First-principles data

Task: estimate the HSE06 result for Si$_{\mathrm{Y}}$ in cubic Y$_2$O$_3$ (space group Ia$\bar{3}$) (charge 0, spin 1/2, on the Y site with 6 O at a mean 2.28 Å, about C1 symmetry, nucleus: O with 4 Y at 2.21 to 2.30 Å, 4.17 Å from the atom with the most spin) (remark: this charge is never the stable one).
Answer: ¹⁷O principal hyperfine coupling constant (smallest in magnitude) -11.1 MHz, oxygen-17 hyperfine interaction tensor eigenvalue with the middle absolute value -11.5 MHz, largest-magnitude principal value of the ¹⁷O hyperfine tensor -18.7 MHz and core-polarization contribution to the ¹⁷O isotropic hyperfine coupling constant 1.45 MHz

Q: What does HSE06 give for Nb on Hf's site next to Sc on Hf's site in monoclinic HfO2 (space group P21/c) (charge +1, spin 1/2, about C1 symmetry, nucleus: O with 2 Hf at 2.04 Å and 1 Sc at 2.13 Å, 2.71 Å from the atom with the most spin)?
A: The ¹⁷O principal hyperfine coupling constant (smallest in magnitude) is 0.94 MHz, the oxygen-17 hyperfine interaction tensor eigenvalue with the middle absolute value is 1.30 MHz, the largest-magnitude principal value of the ¹⁷O hyperfine tensor is -23.4 MHz and the core-polarization contribution to the ¹⁷O isotropic hyperfine coupling constant is 6.80 MHz.

Q: What does HSE06 give for the (O$_{\mathrm{i}}$–O$_{\mathrm{i}}$) defect complex in hexagonal La$_2$O$_3$ (space group P$\bar{3}$m1) (charge -1, spin 1/2, about C1 symmetry, nucleus: O with 1 O at 1.44 Å and 4 La at 2.47 to 3.11 Å, part of the defect, 5.64 Å from the atom with the most spin) (remark: this charge is never the stable one)?
A: The ¹⁷O principal hyperfine coupling constant (smallest in magnitude) is -0.12 MHz, the oxygen-17 hyperfine interaction tensor eigenvalue with the middle absolute value is 0.16 MHz, the largest-magnitude principal value of the ¹⁷O hyperfine tensor is 0.26 MHz and the core-polarization contribution to the ¹⁷O isotropic hyperfine coupling constant is 0.00 MHz.

Q: What does HSE06 give for the (C$_{\mathrm{Al}}$–C$_{\mathrm{Al}}$) defect complex in sapphire (Al$_2$O$_3$) (charge +3, spin 1/2, about C1 symmetry, nucleus: O with 3 Al at 1.89 to 1.99 Å, with the most spin)?
A: The ¹⁷O principal hyperfine coupling constant (smallest in magnitude) is 67.6 MHz, the oxygen-17 hyperfine interaction tensor eigenvalue with the middle absolute value is 68.0 MHz, the largest-magnitude principal value of the ¹⁷O hyperfine tensor is -296 MHz and the core-polarization contribution to the ¹⁷O isotropic hyperfine coupling constant is 102 MHz.